| compound | system | method | remark | base-10 logarithm of the barrier-crossing rate constant in s⁻¹ at 100 °C | base-10 logarithm of the barrier-crossing rate constant in s⁻¹ at 200 °C | base-10 logarithm of the barrier-crossing rate constant in s⁻¹ at 300 °C | base-10 logarithm of the barrier-crossing rate constant in s⁻¹ at 400 °C |
|---|---|---|---|---|---|---|---|
| amorphous SiO2 with 4.1 OH per nm² | reaction O-H* + O-V(NMe2)3* → (O)2V(NMe2)2* + HNMe2 (later ligand exchange; following O-H* + V(NMe2)4 → O-V(NMe2)3* + HNMe2; the grafted V is bonded to one O of the surface), 1.45 nm² cell | transition-state theory on HSE06-D3(BJ)//r²SCAN+rVV10 | r2SCAN+rVV10 missed its lab check on barriers; a higher saddle may lie on the way; one patch of a glass that a learned potential made; the products lie above the transition state | 4.6 | 6.3 | 7.3 | 8.1 |